Computed values

Within r2SCAN, monoclinic barium tin iridium oxide (Ba2SnIr3O12) (C2) is found to have a density of states effective mass for electrons of 4.7 m0, an effective density of states at the conduction band edge at 300 K of 2.6e+20 cm^-3, an energy of the next same-spin conduction band above the lowest conduction band of 0.04 eV, a valence-band hole effective mass of 5.5 m0, a hole DOS effective mass of 11 m0 and a hole effective density of states (Nv) at 300 K of 9.3e+20 cm^-3.
Within r2SCAN, Li2YPuF8 (I-4) is found to have a density of states effective mass for electrons of 35 m0, an effective density of states at the conduction band edge at 300 K of 5.1e+21 cm^-3, an energy of the next same-spin conduction band above the lowest conduction band of 0.14 eV, an energy offset to the CBM of the other spin channel of 1.61 eV, a hole DOS effective mass of 34 m0 and a hole effective density of states (Nv) at 300 K of 4.9e+21 cm^-3.
Within r2SCAN, orthorhombic sodium calcium niobium oxide (NaCaNbO4) (Cmcm) is found to have a density of states effective mass for electrons of 0.64 m0, an effective density of states at the conduction band edge at 300 K of 1.3e+19 cm^-3, an energy distance from the lowest conduction band to the next of 0.52 eV, a valence-band hole effective mass of 2.1 m0, a hole DOS effective mass of 2.8 m0 and a hole effective density of states (Nv) at 300 K of 1.2e+20 cm^-3.
monoclinic Ba2LiGeH (P21/m) was studied in r²SCAN+rVV10, where its density of states effective mass for electrons equals 1.6 m0, its effective density of states at the conduction band edge at 300 K equals 5.3e+19 cm^-3, its energy distance from the lowest conduction band to the next equals 0.32 eV, its valence-band hole effective mass equals 0.76 m0, its hole DOS effective mass equals 1.1 m0 and its hole effective density of states (Nv) at 300 K equals 2.8e+19 cm^-3.
monoclinic barium strontium indium arsenide (Ba2SrIn2As4) (C2/m) was studied in r²SCAN+rVV10, where its density of states effective mass for electrons equals 0.46 m0, its effective density of states at the conduction band edge at 300 K equals 7.7e+18 cm^-3, its energy distance from the lowest conduction band to the next equals 0.56 eV, its valence-band hole effective mass equals 0.63 m0, its hole DOS effective mass equals 1.2 m0 and its hole effective density of states (Nv) at 300 K equals 3.3e+19 cm^-3.
Within r²SCAN+U, Ba3U2PuO9 (Cm) is found to have a density of states effective mass for electrons of 1.1 m0, an effective density of states at the conduction band edge at 300 K of 3.1e+19 cm^-3, an energy of the next same-spin conduction band above the lowest conduction band of 0.07 eV, an energy offset to the CBM of the other spin channel of 0.51 eV, a hole DOS effective mass of 22 m0 and a hole effective density of states (Nv) at 300 K of 2.5e+21 cm^-3.
Within r2SCAN, monoclinic PbVO6P (P21/c) is found to have a density of states effective mass for electrons of 22 m0, an effective density of states at the conduction band edge at 300 K of 2.5e+21 cm^-3, an energy distance from the lowest conduction band to the next of 0.00 eV, a valence-band hole effective mass of 2.5 m0, a hole DOS effective mass of 3.7 m0 and a hole effective density of states (Nv) at 300 K of 1.8e+20 cm^-3.
trigonal lithium silver ruthenium chloride (LiAgRuCl6) (P-31c) was studied in r2SCAN, where its density of states effective mass for electrons equals 8.2 m0, its effective density of states at the conduction band edge at 300 K equals 5.9e+20 cm^-3, its energy of the next same-spin conduction band above the lowest conduction band equals 0.02 eV, its valence-band hole effective mass equals 3.3 m0, its hole DOS effective mass equals 3.3 m0 and its hole effective density of states (Nv) at 300 K equals 1.5e+20 cm^-3.
hexagonal rubidium manganese sulfide (Rb6MnS4) (P63mc) was studied in r²SCAN+rVV10, where its density of states effective mass for electrons equals 0.47 m0, its effective density of states at the conduction band edge at 300 K equals 8.1e+18 cm^-3, its energy of the next same-spin conduction band above the lowest conduction band equals 0.25 eV, its valence-band hole effective mass equals 12 m0, its hole DOS effective mass equals 7.5 m0 and its hole effective density of states (Nv) at 300 K equals 5.1e+20 cm^-3.
Within r²SCAN+rVV10, triclinic C16H24Br4N2Zn (P1) is found to have a density of states effective mass for electrons of 8.4 m0, an effective density of states at the conduction band edge at 300 K of 6.1e+20 cm^-3, an energy distance from the lowest conduction band to the next of 0.02 eV, a valence-band hole effective mass of 10 m0, a hole DOS effective mass of 12 m0 and a hole effective density of states (Nv) at 300 K of 9.8e+20 cm^-3.
Within r²SCAN+rVV10, hexagonal YFrPo2 (P63/mmc) is found to have a density of states effective mass for electrons of 1.2 m0, an effective density of states at the conduction band edge at 300 K of 3.3e+19 cm^-3, an energy distance from the lowest conduction band to the next of 0.17 eV, a valence-band hole effective mass of 0.58 m0, a hole DOS effective mass of 2.3 m0 and a hole effective density of states (Nv) at 300 K of 8.8e+19 cm^-3.
trigonal rubidium nickel iridium chloride (RbNiIrCl6) (P312) was studied in r²SCAN+U+rVV10, where its density of states effective mass for electrons equals 12 m0, its effective density of states at the conduction band edge at 300 K equals 1.1e+21 cm^-3, its energy of the next same-spin conduction band above the lowest conduction band equals 0.00 eV, its energy offset to the CBM of the other spin channel equals 0.24 eV, its valence-band hole effective mass equals 7.2 m0 and its hole DOS effective mass equals 9.2 m0.
hexagonal Ta3K3Si2O13 (P-62m) was studied in r2SCAN, where its density of states effective mass for electrons equals 2.6 m0, its effective density of states at the conduction band edge at 300 K equals 1e+20 cm^-3, its energy distance from the lowest conduction band to the next equals 0.17 eV, its valence-band hole effective mass equals 6.0 m0, its hole DOS effective mass equals 12 m0 and its hole effective density of states (Nv) at 300 K equals 1e+21 cm^-3.
Within r2SCAN, strontium carbide-II is found to have a density of states effective mass for electrons of 0.60 m0, an effective density of states at the conduction band edge at 300 K of 1.2e+19 cm^-3, an energy distance from the lowest conduction band to the next of 3.03 eV, a valence-band hole effective mass of 4.1 m0, a hole DOS effective mass of 7.8 m0 and a hole effective density of states (Nv) at 300 K of 5.5e+20 cm^-3.
Within r2SCAN, tetragonal InAgSiS4 (I-4) is found to have a density of states effective mass for electrons of 0.29 m0, an effective density of states at the conduction band edge at 300 K of 3.9e+18 cm^-3, an energy distance from the lowest conduction band to the next of 1.50 eV, a valence-band hole effective mass of 1.3 m0, a hole DOS effective mass of 2.5 m0 and a hole effective density of states (Nv) at 300 K of 1e+20 cm^-3.
Within r²SCAN+rVV10, tetragonal LaTeCl (P4/nmm) is found to have a density of states effective mass for electrons of 0.47 m0, an effective density of states at the conduction band edge at 300 K of 8e+18 cm^-3, an energy distance from the lowest conduction band to the next of 0.96 eV, a valence-band hole effective mass of 0.97 m0, a hole DOS effective mass of 1.2 m0 and a hole effective density of states (Nv) at 300 K of 3.2e+19 cm^-3.
Within r²SCAN+rVV10, hexagonal rubidium sodium bismuth phosphide (Rb4Na2BiP) (P-6m2) is found to have a density of states effective mass for electrons of 0.13 m0, an effective density of states at the conduction band edge at 300 K of 1.1e+18 cm^-3, an energy distance from the lowest conduction band to the next of 1.89 eV, a valence-band hole effective mass of 2.6 m0, a hole DOS effective mass of 4.1 m0 and a hole effective density of states (Nv) at 300 K of 2.1e+20 cm^-3.
Within r2SCAN, orthorhombic strontium cadmium oxide (SrCd2O3) (Immm) is found to have a density of states effective mass for electrons of 0.22 m0, an effective density of states at the conduction band edge at 300 K of 2.7e+18 cm^-3, an energy distance from the lowest conduction band to the next of 4.13 eV, a valence-band hole effective mass of 1.1 m0, a hole DOS effective mass of 7.2 m0 and a hole effective density of states (Nv) at 300 K of 4.9e+20 cm^-3.
Within r2SCAN, monoclinic Cs2W(O2)4 (cesium tetraperoxotungstate) (P21/c) is found to have a density of states effective mass for electrons of 11 m0, an effective density of states at the conduction band edge at 300 K of 9.6e+20 cm^-3, an energy distance from the lowest conduction band to the next of 0.00 eV, a hole DOS effective mass of 22 m0, a hole effective density of states (Nv) at 300 K of 2.6e+21 cm^-3 and an energy separation between the two highest valence bands of 0.00 eV.
rhombohedral FrCrSe2O8 (R-3) was studied in r²SCAN+U, where its density of states effective mass for electrons equals 13 m0, its effective density of states at the conduction band edge at 300 K equals 1.2e+21 cm^-3, its energy of the next same-spin conduction band above the lowest conduction band equals 0.01 eV, its energy offset to the CBM of the other spin channel equals 0.29 eV, its valence-band hole effective mass equals 17 m0 and its hole DOS effective mass equals 15 m0.
Within r2SCAN, hexagonal BaH6F8 (P-62c) is found to have a density of states effective mass for electrons of 0.59 m0, an effective density of states at the conduction band edge at 300 K of 1.1e+19 cm^-3, an energy distance from the lowest conduction band to the next of 0.72 eV, a valence-band hole effective mass of 32 m0, a hole DOS effective mass of 21 m0 and a hole effective density of states (Nv) at 300 K of 2.4e+21 cm^-3.
rhombohedral potassium protactinium tantalum nitride (K4Pa3TaN8) (R-3m) was studied in r2SCAN, where its density of states effective mass for electrons equals 8.0 m0, its effective density of states at the conduction band edge at 300 K equals 5.6e+20 cm^-3, its energy distance from the lowest conduction band to the next equals 0.06 eV, its valence-band hole effective mass equals 0.85 m0, its hole DOS effective mass equals 1.7 m0 and its hole effective density of states (Nv) at 300 K equals 5.7e+19 cm^-3.
monoclinic Ni5Se6O16H2Cl4 (C2/c) was studied in r²SCAN+U, where its density of states effective mass for electrons equals 2.7 m0, its effective density of states at the conduction band edge at 300 K equals 1.1e+20 cm^-3, its energy of the next same-spin conduction band above the lowest conduction band equals 0.00 eV, its energy offset to the CBM of the other spin channel equals 0.12 eV, its valence-band hole effective mass equals 7.4 m0 and its hole DOS effective mass equals 4.8 m0.
tetragonal cesium potassium manganese bromide (CsK2MnBr5) (I4/mcm) was studied in r²SCAN+U+rVV10, where its density of states effective mass for electrons equals 2.1 m0, its effective density of states at the conduction band edge at 300 K equals 7.8e+19 cm^-3, its energy of the next same-spin conduction band above the lowest conduction band equals 0.04 eV, its valence-band hole effective mass equals 3.9 m0, its hole DOS effective mass equals 3.1 m0 and its hole effective density of states (Nv) at 300 K equals 1.4e+20 cm^-3.